First-principles data

| formula | symmetry | case | method | remark | substitution energy E_sub [eV] |
|---|---|---|---|---|---|
| Al3Pd4Ti | #166 | zinc-on-aluminum substitution (site 1 of 2), on 1 of 12 sublattice sites | mBEEF | doubtful: it includes the strain energy of another functional's geometry | 0.84 |
| Pt2YCa | #225 | iridium-on-platinum substitution, on 1 of 16 sublattice sites | DFT-PBEsol | - | 1.14 |
| B2 RuV | - | gold-on-vanadium substitution, on 1 of 16 sublattice sites | r2SCAN-L | doubtful: it includes the strain energy of another functional's geometry | 0.50 |
| wolframite-type TaScO4 | - | copper-on-scandium substitution, on 1 of 4 sublattice sites | DFT (r2SCAN) | - | 9.28 |
| TaGe2 | #153 | lithium-on-germanium substitution, on 1 of 18 sublattice sites | SOGGA | doubtful: it includes the strain energy of another functional's geometry | 0.42 |
| YBaB12 | #123 | oxygen-on-boron substitution (site 1 of 3), on 1 of 24 sublattice sites | SevenNet-l3i5 (machine-learned potential) | - | -0.57 |
| CdSbP | C2 | Te substituting for Sb, 1 in 8 | DFT-PBEsol | - | 0.17 |
| ε-Ni3N | - | copper-on-nickel substitution, on 1 of 18 sublattice sites | DFT-PBEsol | - | 0.49 |
| Hf2Ti3C2N3 | #166 | tungsten-on-hafnium substitution, on 1 of 8 sublattice sites | PET-OMat-S (machine-learned potential) | - | 2.65 |
| Ni2B | I4/mcm | Sb substituting for Ni, 1 in 16 | AM05 | doubtful: it includes the strain energy of another functional's geometry | 2.54 |
| In2Ni3PdZr2 | #115 | yttrium-on-zirconium substitution, on 1 of 8 sublattice sites | PET-MAD-S 1.6 (machine-learned potential) | - | -0.01 |
| Co2MnSi | #123 | antimony-on-silicon substitution, on 1 of 8 sublattice sites | MACE-MPA-0 (machine-learned potential) | - | 1.83 |
| rhombohedral BiBaO3 | - | palladium-on-bismuth substitution (site 2 of 2), on 1 of 8 sublattice sites | DFT-PBEsol | - | 1.74 |
| Zr2NiCu3Si4 | P-4m2 | Pd substituting for Cu (site 1 of 3), 1 in 12 | DFT-PBEsol | - | -0.54 |
| RhSrBaGe | #160 | hafnium-on-strontium substitution, on 1 of 7 sublattice sites | DFT-PBEsol | doubtful | 0.75 |
| ordered K1.5Na1.5Bi | #156 | cesium-on-potassium substitution (next to 4 Bi, 1 K and 6 Na), on 1 of 12 sublattice sites | PET-OMAD-S (machine-learned potential) | - | 0.25 |